Simulation summary

a learned potential, at 300 K with vibrations, on a structure that the potential relaxed and DFT didn't predicts that the hafnium silicide Hf₂Si (I4/mcm, no. 140) has a volume at 300 K with vibrations by a learned potential of 18.70 Å³ per atom.